Simulation summary

| Crystal | Symmetry | Case | Functional | Remark | Result |
|---|---|---|---|---|---|
| β-phase Ga2O3(-201) with an amorphous SiO2 overlayer | - | O atom (bonded to 2 Si at 1.60 Å with an angle of 140°; 6.0 Å into the amorphous SiO2 from the interface) in a stack | HSE06 ΔSCF | atoms' shifts narrowly missed their lab check; one small model of the interface; includes this model's interface dipole | O 1s core-electron binding energy (CEBE) minus its mean inside the β-Ga2O3 1.27 eV |
| titanium | P63/mmc | Mg_Ti at the prismatic ⟨a⟩ edge dislocation, b = 1/3⟨11-20⟩, line direction [0001], slip plane (1-100), one defect per 9.2 Å of dislocation line | PBEsol | - | nearest-neighbor distance of Mg in the bulk 2.88 angstrom; Löwdin charge of Mg in the bulk 1.05 e |